Simulation summary

[r2SCAN+rVV10] antipolar orthorhombic (Pbca) Hf0.5Zr0.5O2 with Fe on 6.25% of the cation sites and compensating vacancies on 1.56% of the O sites, stress-free, one quasi-random Hf15Zr15Fe2O63 cell: CN_eff(Fe) = 5.7, average length of bonds to Fe = 2.060 Å, CN_eff(Hf) = 6.7, average length of bonds to Hf = 2.126 Å, CN_eff(Zr) = 6.8, average length of bonds to Zr = 2.149 Å
[r2SCAN+rVV10] antipolar orthorhombic (Pbca) Hf0.5Zr0.5O2 with Fe on 18.8% of the cation sites and compensating vacancies on 4.69% of the O sites, stress-free, one quasi-random Hf13Zr13Fe6O61 cell: CN_eff(Fe) = 5.1, average length of bonds to Fe = 2.004 Å, CN_eff(Hf) = 6.6, average length of bonds to Hf = 2.126 Å, CN_eff(Zr) = 6.6, average length of bonds to Zr = 2.134 Å